Calculated properties

Compound & Symmetry & System & Functional & Density of electronic states g(E) within roughly 0.2 eV on either side of the Fermi level [states/eV per atom] \\
\hline
(100)-oriented SrMg4Ga2 surface & Cmmm & t_film = 11.3 Å & r2SCAN+SOC & 0.508 \\